Computed values

* dissociation of adsorbed Ni(CO)₄ into adsorbed Ni(CO)₃ and CO on the Si-terminated NiSi₂(111) surface: optB88-vdW//rev-vdW-DF2 (remark: this method puts whole depositions too far uphill) energy of reaction with all species adsorbed separately -0.10 eV
* the reaction CHCCHC* → CCHC* + CH* on Ni(111): r²SCAN+rVV10//rev-vdW-DF2 (remark: not checked against measurements) energy of reaction with all species adsorbed separately 0.58 eV
* reaction of adsorbed Rh(CH₂CHCH₂) with adsorbed O to give adsorbed Rh and adsorbed CH₂CH(CH₂)O on the (211) surface of rhodium: rev-vdW-DF2 (remark: this method puts whole depositions too far uphill) energy of reaction with all species adsorbed separately 1.27 eV
* clean Pt(111), reaction Hf(NMe2)4 → C8H23HfN4* + H* (by C-H scission; Hf(NMe2)4 = tetrakis(dimethylamido)hafnium) at a full inhibitor layer of ethanol (bound by EtOH → C2H5O* + ½ H2; 4.2 per nm²), less one molecule per cell,, 1.67 nm² supercell: optB88-vdW//r²SCAN+rVV10 (remark: not checked against measurements) reaction energy before product desorption, relative to the separated reactants -2.17 eV
* amorphous SiO₂ film surface with an areal OH density of 4.1/nm², reaction O-H* + Mo(C6H6)2 → O-Mo(C6H6)(C6H6·H)*, 1.45 nm² supercell: HSE06-D3(BJ)//r²SCAN+rVV10 (remark: not checked against measurements; a structure isn't fully relaxed; one patch of a glass that a learned potential made; the slab has a lower form) reaction energy with the products still adsorbed and the surface annealed, referenced to the separated reactants -0.91 eV
* surface reaction MoOCl₄(ads) + Si(ads) → MoOCl₃(ads) + SiCl(ads) on Mo(321): optB88-vdW//rev-vdW-DF2 (remark: this method puts whole depositions too far uphill) energy of reaction with all species adsorbed separately -0.24 eV
* amorphous Al2O3 with 7.2 OH per nm², reaction O-H* + HfI4 → O-HfI3* + HI, 1.11 nm² cell: rev-vdW-DF2//r²SCAN+rVV10 (remark: not checked against measurements; one patch of a glass that a learned potential made; other bonds change too; the slab has a lower form) reaction energy before product desorption, relative to the separated reactants -1.23 eV, overall reaction energy, separated reactants to separated products -0.81 eV, energy of desorption of the volatile product 0.42 eV
* amorphous InGaZnO4 with 6.9 OH per nm², reaction O-H* + Ru(tmm)(CO)3 → O-Ru(CO)3(tmm·H)* (Ru(tmm)(CO)3 = tricarbonyl(trimethylenemethane)ruthenium) at a full inhibitor layer of (dimethylamino)trimethylsilane (bound by SiMe3(NMe2) + H* → SiC3H9* + C2H7N; 3.4 per nm²), less one molecule per cell,, 1.16 nm² cell: optB88-vdW//r²SCAN+rVV10 (remark: not checked against measurements; one patch of a glass that a learned potential made; the slab has a lower form) reaction energy before product desorption, relative to the separated reactants 1.06 eV
* conversion of the ring species cyclo[CH(CH₂CH₃)CH₂CH₂CH₂CH₂]* to cyclo[C(CH₂CH₃)CH₂CH₂CH₂CH₂]* with release of H* onto Ru(0001): rev-vdW-DF2 (remark: not checked against measurements) energy of reaction with all species adsorbed separately 0.06 eV
* the reaction Si2* → 2 Si* on Si-terminated TaSi2(10-12): r²SCAN+rVV10//rev-vdW-DF2 (remark: not checked against measurements; the surface itself rearranges) energy of reaction with all species adsorbed separately 0.38 eV
* borophosphosilicate glass with three B and two P to 14 Si (modelled as Si28B6P4O75), reaction P-O + H2O → P-OH + H-O of one molecule with one P-O bond, at one 1.57 Å bond picked as typical, with the attacked P bonded to 4 O, and the leaving O to 1 P and 1 Si at an angle of 127° to the bond: r²SCAN+rVV10 (remark: this method missed its lab check on reaction energies; the glass is a bond-switching model) ΔEr with respect to the isolated gas molecule and the empty glass host (exothermic if < 0) -0.44 eV
* reaction AlH2(EtCp)* → AlH2* + (EtCp)* on Al/Co-terminated CoAl(110): r²SCAN+rVV10//rev-vdW-DF2 (remark: this method puts whole depositions too far uphill; the slab's lower magnetic state isn't used) energy of reaction with all species adsorbed separately 0.31 eV
* I atom transfer from adsorbed WOI₄ to the Si-terminated (112) surface of tetragonal WSi₂, leaving WOI₃*: r²SCAN+rVV10//rev-vdW-DF2 (remark: this method puts whole depositions too far uphill; the surface itself rearranges) energy of reaction with all species adsorbed separately -1.13 eV
* CH₂NH₂_ads → CH₂NH_ads + H_ads step on the Ru/Si-terminated surface of CsCl-type RuSi(110): optB88-vdW//rev-vdW-DF2 (remark: not checked against measurements) energy of reaction with all species adsorbed separately 0.30 eV
* SiHBr₃_ads → SiHBr₂_ads + Br_ads on silicon-terminated NbSi₂(10-12): RPBE//rev-vdW-DF2 (remark: not checked against measurements) energy of reaction with all species adsorbed separately -0.99 eV
* amorphous AlN, reaction Al-N + HF → Al-F + H-N of one molecule with one Al-N bond, at one 2.04 Å bond picked for a low transition state, with the attacked Al bonded to 4 N, and the leaving N to 4 Al at angles of 87°, 114° and 116° to the bond: PBE0-D3(BJ) on r²SCAN+rVV10 geometries (remark: the same calculation in r2SCAN+rVV10 missed its lab check on reaction energies; a learned potential made the glass; the search is unsure in glasses with a metal; the molecule falls apart with no barrier) ΔEr with respect to the isolated gas molecule and the empty glass host (exothermic if < 0) -1.77 eV
* HCO_ads → CO_ads + H_ads on aluminum-terminated Al₃Ta(110): r²SCAN+rVV10//rev-vdW-DF2 (remark: not checked against measurements) energy of reaction with all species adsorbed separately 0.43 eV
* reaction Al(CH3CH(CH2)CH3)I* → AlI* + CH3CH(CH2)CH3* on Al-terminated θ-CuAl2(001): optB88-vdW//rev-vdW-DF2 (remark: this method puts whole depositions too far uphill) energy of reaction with all species adsorbed separately 0.31 eV
* amorphous HfO₂ film surface with an areal OH density of 6.7/nm², reaction O-H* + HfCl4 → O-HfCl3* + HCl at a full inhibitor layer of butanethiol (bound by BuSH + OH* → C4H9S* + H2O; 3.3 per nm²), 1.19 nm² supercell: r²SCAN+rVV10 (remark: not checked against measurements; one patch of a glass that a learned potential made) overall reaction energy, separated reactants to separated products -0.65 eV
* amorphous MoO3 with 4.1 OH per nm² (a model of molybdenum's native oxide), reaction Hf(NMe2)4 → Hf(NMe2)3* + NMe2* (Hf(NMe2)4 = tetrakis(dimethylamido)hafnium) at a full inhibitor layer of acetic acid (bound by AcOH + OH* → C2H3O2* + H2O; 4.1 per nm²), 1.46 nm² cell: HSE06-D3(BJ)//r²SCAN+rVV10 (remark: not checked against measurements; a structure isn't fully relaxed; one patch of a glass that a learned potential made; other bonds change too; the reference layer relaxed to a lower form) reaction energy before product desorption, relative to the separated reactants -0.84 eV
* acac* + H₂O* → Hacac* + OH* on Ir(111), Hacac: acetylacetone (enol), acac: acetylacetonate: r²SCAN+rVV10//rev-vdW-DF2 (remark: not checked against measurements) energy of reaction with all species adsorbed separately 0.30 eV
* Si₃₂P₄O₇₄ model of phosphosilicate glass with one phosphorus atom per eight silicon atoms, reaction P=O + HF → P(F)-OH of one molecule with one P=O bond, at one 1.46 Å double bond between the attacked P (bonded to 4 O) and O (bonded to 1 P), selected for its low transition state: r²SCAN+rVV10 (remark: this method missed its lab check on reaction energies; the glass is a bond-switching model) ΔEr with respect to the isolated gas molecule and the empty glass host (exothermic if < 0) -0.19 eV
* *MoOCl₄ + *SiH₃ → *MoOCl₃ + *SiH₃Cl on Si-terminated tetragonal-phase MoSi₂(112): r²SCAN+rVV10//rev-vdW-DF2 (remark: this method puts whole depositions too far uphill; the surface itself rearranges) energy of reaction with all species adsorbed separately -0.17 eV
* non-crystalline HfSiO₄, reaction Hf-O + H2O → Hf-OH + H-O of one molecule with one Hf-O bond, one representative site: d(Hf–O) = 1.98 Å, ∠Hf–O–Si = 134°, attacked Hf neighbors 6 O, leaving O neighbors 1 Si + 1 Hf: rev-vdW-DF2 on r²SCAN+rVV10 geometries (remark: the same calculation in r2SCAN+rVV10 missed its lab check on reaction energies; a learned potential made the glass; other bonds change too; the search is unsure in glasses with a metal; the attacked bond doesn't fully break) ΔEr with respect to the isolated gas molecule and the empty glass host (exothermic if < 0) 0.06 eV
* dissociation of adsorbed CH₂C(C)CH into adsorbed CH₂CC and CH on the Al-terminated RuAl(100) surface: rev-vdW-DF2 (remark: not checked against measurements) energy of reaction with all species adsorbed separately 0.21 eV
* dissociation of adsorbed SiCl₃CH₃ into adsorbed CH₃ and SiCl₃ on the Si-terminated CoSi₂(111) surface: r²SCAN+rVV10//rev-vdW-DF2 (remark: not checked against measurements) energy of reaction with all species adsorbed separately -0.75 eV
* reaction Ni(CH3N(CH3)CH2C(CH3)O)(dmap)* → Ni(dmap)* + CH3N(CH3)CH2C(CH3)O* on Al/Ni-terminated NiAl(110), dmap: 1-dimethylamino-2-propoxide: rev-vdW-DF2 (remark: this method puts whole depositions too far uphill) energy of reaction with all species adsorbed separately -0.23 eV
* amorphous La2Si2O7, reaction La-O + H2O → La-OH + H-O of one molecule with one La-O bond, mean over 3 typical bonds: rev-vdW-DF2 on r²SCAN+rVV10 geometries (remark: the same calculation in r2SCAN+rVV10 missed its lab check on reaction energies; a learned potential made the glass; the search is unsure in glasses with a metal; many such bonds gave no path; at some sites the attacked bond doesn't fully break) ΔEr with respect to the isolated gas molecule and the empty glass host (exothermic if < 0) 0.00 eV
* hydrogenated a-SiCN containing 39 atom % H (Si₃₆N₂₂C₂₈H₅₄ supercell), reaction Si-C + NH3 → Si-NH2 + H-C of one molecule with one Si-C bond, representative scissile bond of 1.9 Å, attacked Si center bearing 1 N and 3 C, departing C bearing 1 H and 3 Si, angled 104°, 110° and 121° from that bond: rev-vdW-DF2 on r²SCAN+rVV10 geometries (remark: the same calculation in r2SCAN+rVV10 missed its lab check on reaction energies; the glass is a bond-switching model) ΔEr with respect to the isolated gas molecule and the empty glass host (exothermic if < 0) 1.73 eV
* splitting of adsorbed BO into boron and oxygen adatoms on the nickel-terminated (100) face of delta-phase Ni₂Si (axes chosen so that b < a < c): rev-vdW-DF2 (remark: not checked against measurements) energy of reaction with all species adsorbed separately 1.42 eV
* bare W(110), reaction [S]* + Ta(NtBu)(NMe2)3 → NMe2* + [S]Ta(NtBu)(NMe2)2* (Ta(NtBu)(NMe2)3 = (tert-butylimido)tris(dimethylamido)tantalum) at a full inhibitor layer of butanethiol (bound by BuSH → C4H9* + S* + ½ H2; 2.7 per nm²), 1.48 nm² cell: optB88-vdW//r²SCAN+rVV10 (remark: not checked against measurements) reaction energy before product desorption, relative to the separated reactants -0.14 eV
* reaction Ti(CH3CH(CH3)O)4(NH)* → Ti(CH3CH(CH3)O)4* + NH* on N/Ti-terminated TiN(100): RPBE//rev-vdW-DF2 (remark: this method puts whole depositions too far uphill) energy of reaction with all species adsorbed separately 0.64 eV